initially bare monoclinic ZrO2(-111), after adsorbing 1.5 HF per nm², 1.33 nm² cell | r2SCAN+rVV10 (remark: from a provisional projection) | mean ICOHP for F-Zr pairs where the added F binds to 1 Zr: -4.55 eV | ICOBI bond index of the F–Zr bonds, averaged over added F with Zr coordination number 1: 0.53